MACE-MPA-0 (machine-learned potential) gives YCuSeTe [R-3m] (using the LaCuSeTe cell parameters) a lowest zone-center optical phonon frequency (negative if imaginary) of 36.37 cm^-1.